| Formula | Functional | Remark | Result |
|---|---|---|---|
| SiBr3N(CH3)2(a) → SiBr2N(CH3)2(a) + Br(a) on the Si-terminated (10-12) face of TaSi2 | rev-vdW-DF2 | this method missed its lab check | barrier height from the adsorbed reactant to the transition state 0.37 eV; energy of the activated complex relative to the reactant in the gas phase -0.43 eV |
| *CHCHO → *C2H2 + *O over Ru(10-15) | RPBE//rev-vdW-DF2 | - | barrier height from the adsorbed reactant to the transition state 0.63 eV |